Computed values

Within DFT (PBEsol), rhombohedral NiS is found to have an average DOS within approximately ±0.4 eV of the Fermi level of 0.516 states/eV per atom.